Simulation summary

According to r2SCAN meta-GGA, Y3PdAl3 (C2/m) has a plasma frequency of 2.38 eV, an rms band velocity at the Fermi level of 2.80 ×10⁵ m/s, a ρ0λ product of 27.3 ×10⁻¹⁶ Ω m², a ħω_p,min of 1.52 eV, a plasma frequency along the direction where it is highest of 2.81 eV and a ρλ product along the best axis of 19.7 ×10⁻¹⁶ Ω m².

According to r2SCAN meta-GGA, In5Ga2Sn5 (C2/m) has a plasma frequency of 7.27 eV, an rms band velocity at the Fermi level of 10.5 ×10⁵ m/s, a ρ0λ product of 10.4 ×10⁻¹⁶ Ω m², a ħω_p,min of 6.42 eV, a plasma frequency along the direction where it is highest of 7.79 eV and a ρλ product along the best axis of 9.31 ×10⁻¹⁶ Ω m².

According to r2SCAN meta-GGA, Rh2CrGe (I4/mmm) has a plasma frequency of 2.47 eV, an rms band velocity at the Fermi level of 2.89 ×10⁵ m/s, a ρ0λ product of 26.8 ×10⁻¹⁶ Ω m², a ħω_p,min of 2.05 eV, a plasma frequency along the direction where it is highest of 3.15 eV and a ρλ product along the best axis of 19.5 ×10⁻¹⁶ Ω m².

At the r2SCAN meta-GGA level, Cu3Bi (Pm-3m) shows a plasma frequency of 7.90 eV, an rms band velocity at the Fermi level of 11.7 ×10⁵ m/s and a ρ0λ product of 9.33 ×10⁻¹⁶ Ω m².

According to r2SCAN meta-GGA, La3IrPd (P-1) has a plasma frequency of 2.31 eV, an rms band velocity at the Fermi level of 2.56 ×10⁵ m/s, a ρ0λ product of 25.6 ×10⁻¹⁶ Ω m², a ħω_p,min of 2.03 eV, a plasma frequency along the direction where it is highest of 2.57 eV and a ρλ product along the best axis of 20.8 ×10⁻¹⁶ Ω m².

According to r2SCAN meta-GGA, Y2RuRh3Si4 (P-4m2) has a plasma frequency of 4.07 eV, an rms band velocity at the Fermi level of 5.48 ×10⁵ m/s, a ρ0λ product of 17.0 ×10⁻¹⁶ Ω m², a ħω_p,min of 3.80 eV, a plasma frequency along the direction where it is highest of 4.58 eV and a ρλ product along the best axis of 14.9 ×10⁻¹⁶ Ω m².

According to r2SCAN+rVV10, La2AsTe (P4/mmm) has a plasma frequency of 3.93 eV, an rms band velocity at the Fermi level of 7.01 ×10⁵ m/s, a ρ0λ product of 22.7 ×10⁻¹⁶ Ω m², a ħω_p,min of 3.92 eV, a plasma frequency along the direction where it is highest of 3.97 eV and a ρλ product along the best axis of 22.6 ×10⁻¹⁶ Ω m².

At the r2SCAN meta-GGA level, Ni2In-type dicobalt germanide shows a plasma frequency of 2.68 eV, an rms band velocity at the Fermi level of 2.29 ×10⁵ m/s, a ρ0λ product of 17.2 ×10⁻¹⁶ Ω m², a ħω_p,min of 2.66 eV, a plasma frequency along the direction where it is highest of 2.68 eV and a ρλ product along the best axis of 15.4 ×10⁻¹⁶ Ω m².

At the r2SCAN meta-GGA level, CoIr2 (Cmcm) shows a plasma frequency of 3.87 eV, an rms band velocity at the Fermi level of 3.15 ×10⁵ m/s, a ρ0λ product of 11.3 ×10⁻¹⁶ Ω m², a ħω_p,min of 3.35 eV, a plasma frequency along the direction where it is highest of 4.17 eV and a ρλ product along the best axis of 9.91 ×10⁻¹⁶ Ω m².

According to r2SCAN meta-GGA, Cr2FeC (Pnma) has a plasma frequency of 2.08 eV, an rms band velocity at the Fermi level of 1.72 ×10⁵ m/s, a ρ0λ product of 20.8 ×10⁻¹⁶ Ω m², a ħω_p,min of 1.74 eV, a plasma frequency along the direction where it is highest of 2.26 eV and a ρλ product along the best axis of 18.2 ×10⁻¹⁶ Ω m².

At the r2SCAN meta-GGA level, L21 ScCu2In shows a plasma frequency of 5.03 eV, an rms band velocity at the Fermi level of 6.54 ×10⁵ m/s and a ρ0λ product of 13.5 ×10⁻¹⁶ Ω m².

According to r2SCAN meta-GGA, Mg3Ni2Ge2 (Pbcm) has a plasma frequency of 2.77 eV, an rms band velocity at the Fermi level of 4.09 ×10⁵ m/s, a ρ0λ product of 28.7 ×10⁻¹⁶ Ω m², a ħω_p,min of 2.14 eV, a plasma frequency along the direction where it is highest of 3.35 eV and a ρλ product along the best axis of 21.2 ×10⁻¹⁶ Ω m².

According to r2SCAN+rVV10, Y4Te3Se (Cmmm) has a plasma frequency of 3.18 eV, an rms band velocity at the Fermi level of 5.01 ×10⁵ m/s, a ρ0λ product of 26.3 ×10⁻¹⁶ Ω m², a ħω_p,min of 2.51 eV, a plasma frequency along the direction where it is highest of 3.91 eV and a ρλ product along the best axis of 18.7 ×10⁻¹⁶ Ω m².

At the r2SCAN meta-GGA level, La2Ga4Al3 (Cmce) shows a plasma frequency of 3.49 eV, an rms band velocity at the Fermi level of 5.09 ×10⁵ m/s, a ρ0λ product of 22.2 ×10⁻¹⁶ Ω m², a ħω_p,min of 2.94 eV, a plasma frequency along the direction where it is highest of 3.83 eV and a ρλ product along the best axis of 18.7 ×10⁻¹⁶ Ω m².

At the r2SCAN meta-GGA level, Y3Rh2Ir7 (R-3m) shows a plasma frequency of 3.32 eV, an rms band velocity at the Fermi level of 2.86 ×10⁵ m/s, a ρ0λ product of 13.9 ×10⁻¹⁶ Ω m², a ħω_p,min of 3.27 eV, a plasma frequency along the direction where it is highest of 3.34 eV and a ρλ product along the best axis of 13.8 ×10⁻¹⁶ Ω m².

According to r2SCAN meta-GGA, Ti2RhSi2 (P4/mbm) has a plasma frequency of 2.00 eV, an rms band velocity at the Fermi level of 2.09 ×10⁵ m/s, a ρ0λ product of 28.7 ×10⁻¹⁶ Ω m², a ħω_p,min of 1.30 eV, a plasma frequency along the direction where it is highest of 2.95 eV and a ρλ product along the best axis of 14.2 ×10⁻¹⁶ Ω m².

At the r2SCAN meta-GGA level, MgPd3B (C2) shows a plasma frequency of 3.55 eV, an rms band velocity at the Fermi level of 5.40 ×10⁵ m/s, a ρ0λ product of 22.5 ×10⁻¹⁶ Ω m², a ħω_p,min of 3.01 eV, a plasma frequency along the direction where it is highest of 4.37 eV and a ρλ product along the best axis of 16.3 ×10⁻¹⁶ Ω m².

At the r2SCAN meta-GGA level, LaPtAu11 (C2/m) shows a plasma frequency of 4.38 eV, an rms band velocity at the Fermi level of 7.01 ×10⁵ m/s, a ρ0λ product of 19.2 ×10⁻¹⁶ Ω m², a ħω_p,min of 3.18 eV, a plasma frequency along the direction where it is highest of 4.91 eV and a ρλ product along the best axis of 15.6 ×10⁻¹⁶ Ω m².

At the r2SCAN meta-GGA level, LaGaGe (P3m1) shows a plasma frequency of 2.06 eV, an rms band velocity at the Fermi level of 4.82 ×10⁵ m/s, a ρ0λ product of 59.4 ×10⁻¹⁶ Ω m², a ħω_p,min of 1.79 eV, a plasma frequency along the direction where it is highest of 2.18 eV and a ρλ product along the best axis of 55.6 ×10⁻¹⁶ Ω m².

At the r2SCAN meta-GGA level, α-plutonium disilicide shows a plasma frequency of 2.00 eV, an rms band velocity at the Fermi level of 2.62 ×10⁵ m/s, a ρ0λ product of 35.4 ×10⁻¹⁶ Ω m², a ħω_p,min of 1.55 eV, a plasma frequency along the direction where it is highest of 2.67 eV and a ρλ product along the best axis of 20.9 ×10⁻¹⁶ Ω m².

At the r2SCAN meta-GGA level, CaNiSb (I41md) shows a plasma frequency of 3.70 eV, an rms band velocity at the Fermi level of 5.08 ×10⁵ m/s, a ρ0λ product of 18.7 ×10⁻¹⁶ Ω m², a ħω_p,min of 3.68 eV, a plasma frequency along the direction where it is highest of 3.75 eV and a ρλ product along the best axis of 17.7 ×10⁻¹⁶ Ω m².

At the r2SCAN meta-GGA level, Eu5Re2O12 (C2/m) shows a plasma frequency of 0.34 eV, an rms band velocity at the Fermi level of 0.27 ×10⁵ m/s, a ρ0λ product of 126 ×10⁻¹⁶ Ω m², a ħω_p,min of 0.22 eV, a plasma frequency along the direction where it is highest of 0.44 eV and a ρλ product along the best axis of 82.6 ×10⁻¹⁶ Ω m².

According to r2SCAN meta-GGA, ScZnGa (P63/mmc) has a plasma frequency of 4.27 eV, an rms band velocity at the Fermi level of 4.25 ×10⁵ m/s, a ρ0λ product of 13.4 ×10⁻¹⁶ Ω m², a ħω_p,min of 3.81 eV, a plasma frequency along the direction where it is highest of 4.49 eV and a ρλ product along the best axis of 12.8 ×10⁻¹⁶ Ω m².

At the r2SCAN meta-GGA level, HfTi2AuN (P4/mmm) shows a plasma frequency of 2.89 eV, an rms band velocity at the Fermi level of 3.35 ×10⁵ m/s, a ρ0λ product of 22.2 ×10⁻¹⁶ Ω m², a ħω_p,min of 2.28 eV, a plasma frequency along the direction where it is highest of 3.15 eV and a ρλ product along the best axis of 18.6 ×10⁻¹⁶ Ω m².

According to r2SCAN meta-GGA, Ag5Si2S7 (Cc) has a plasma frequency of 0.87 eV, an rms band velocity at the Fermi level of 0.87 ×10⁵ m/s, a ρ0λ product of 64.3 ×10⁻¹⁶ Ω m², a ħω_p,min of 0.82 eV, a plasma frequency along the direction where it is highest of 0.95 eV and a ρλ product along the best axis of 53.0 ×10⁻¹⁶ Ω m².

According to r2SCAN meta-GGA, YRuIn2 (Cmcm) has a plasma frequency of 3.88 eV, an rms band velocity at the Fermi level of 5.38 ×10⁵ m/s, a ρ0λ product of 18.0 ×10⁻¹⁶ Ω m², a ħω_p,min of 3.35 eV, a plasma frequency along the direction where it is highest of 4.64 eV and a ρλ product along the best axis of 12.7 ×10⁻¹⁶ Ω m².

According to r2SCAN+U, Sr4CaYCu4Co2O14 (C2/m) has a plasma frequency of 1.33 eV, an rms band velocity at the Fermi level of 1.85 ×10⁵ m/s, a ρ0λ product of 64.8 ×10⁻¹⁶ Ω m², a ħω_p,min of 0.35 eV, a plasma frequency along the direction where it is highest of 1.62 eV and a ρλ product along the best axis of 45.3 ×10⁻¹⁶ Ω m².

At the r2SCAN meta-GGA level, MnCoPdGa (F-43m) shows a plasma frequency of 5.91 eV, an rms band velocity at the Fermi level of 8.24 ×10⁵ m/s, a ρ0λ product of 12.4 ×10⁻¹⁶ Ω m² and a transport spin polarization of 88 %.

According to r2SCAN meta-GGA, Mn22AlC6 (Fm-3m) has a plasma frequency of 0.96 eV, an rms band velocity at the Fermi level of 0.75 ×10⁵ m/s and a ρ0λ product of 45.3 ×10⁻¹⁶ Ω m².

At the r2SCAN meta-GGA level, HfCuSi2 (P4/nmm) shows a plasma frequency of 4.44 eV, an rms band velocity at the Fermi level of 5.78 ×10⁵ m/s, a ρ0λ product of 15.3 ×10⁻¹⁶ Ω m², a ħω_p,min of 3.66 eV, a plasma frequency along the direction where it is highest of 4.78 eV and a ρλ product along the best axis of 13.4 ×10⁻¹⁶ Ω m².

At the r2SCAN meta-GGA level, spinel CuIr2S4 shows a plasma frequency of 2.28 eV, an rms band velocity at the Fermi level of 2.52 ×10⁵ m/s and a ρ0λ product of 24.7 ×10⁻¹⁶ Ω m².

At the r2SCAN meta-GGA level, Fe7Co (C2/m) shows a plasma frequency of 5.91 eV, an rms band velocity at the Fermi level of 4.85 ×10⁵ m/s, a ρ0λ product of 9.33 ×10⁻¹⁶ Ω m², a ħω_p,min of 5.73 eV, a plasma frequency along the direction where it is highest of 6.11 eV and a ρλ product along the best axis of 8.62 ×10⁻¹⁶ Ω m².